Calculated properties

At the HISS level, the (1 1 0) face of MoIr2Al (P4/mmm) (slab thickness = 4.0 Å) (remark: doubtful: it includes the strain energy of another functional's geometry) shows a surface energy of 3.15 J/m². At the DFT (LDA) level, the (001) surface of Fe4B3 (C2/c) (3.7 Å film) (remark: doubtful: it includes the strain energy of another functional's geometry) shows a surface energy of 4.06 J/m². At the BEEF-vdW level, the (1 1 0) face of Fe3PtPd2 (Pmmm) (slab thickness = 4.3 Å) (remark: doubtful: it includes the strain energy of another functional's geometry) shows a surface energy of 1.61 J/m². According to HISS, the (1 0 0) face of potassium cyanamide (C2/m) (slab thickness = 8.1 Å) (remark: doubtful: it includes the strain energy of another functional's geometry) has a surface energy of 0.51 J/m². According to r2SCAN+rVV10, the (1 1 0) face of ScZrRuCo (F-43m) (slab thickness = 8.9 Å) has a surface energy of 2.37 J/m². At the r2SCAN+rVV10 level, the (0 1 0) face of IrCo4Al5 (Cmmm) (slab thickness = 10.1 Å) shows a surface energy of 2.70 J/m². According to DFT-HSE06, the (1 1 0) face of CoNi4Al5 (C2/m) (slab thickness = 7.6 Å) (remark: doubtful: it includes the strain energy of another functional's geometry) has a surface energy of 2.03 J/m². According to DFT-r2SCAN, the (100) surface of RbMgSb (P4/nmm) (7.3 Å film) has a surface energy of 0.46 J/m². According to HISS, the (10-10) face of Ta4Nb5 (P-3m1) (slab thickness = 8.0 Å) (remark: doubtful: it includes the strain energy of another functional's geometry) has a surface energy of 2.79 J/m². At the mBEEF level, the (1 1 0) face of Ti2MoAu (P4/mmm) (slab thickness = 6.8 Å) (remark: doubtful: it includes the strain energy of another functional's geometry) shows a surface energy of 1.98 J/m². At the SCAN level, the (11-20) surface of CuCrS2 (R3m) (5.2 Å film) (remark: doubtful: it includes the strain energy of another functional's geometry) shows a surface energy of 0.87 J/m². At the PET-OMat-S (machine-learned potential) level, the (0001) face of Ca3Mg4 (P63/m) (slab thickness = 5.4 Å) shows a surface energy of 0.47 J/m². According to DFT-r2SCAN, the (0 1 0) face of Cd4HgS3Se2 (R3m) (slab thickness = 4.2 Å) has a surface energy of 0.31 J/m². According to EAM (force field), the (10-10) face of Ti3Co2Cu (P-3m1) (slab thickness = 14.5 Å) has a surface energy of 1.87 J/m². At the HSE12s level, the (10-10) surface of CoPt2Ni3 (P-3m1) (4.6 Å film) (remark: doubtful: it includes the strain energy of another functional's geometry) shows a surface energy of 1.61 J/m². According to PET-OMat-S (machine-learned potential), the (10-11) face of Mn3Ge2 (R-3m) (slab thickness = 4.2 Å) has a surface energy of 1.40 J/m².